α-Bi2Pd (started as P-1) was studied in r2SCAN+D3(BJ), where its shortest distance from Pd to another atom equals 2.845 Å.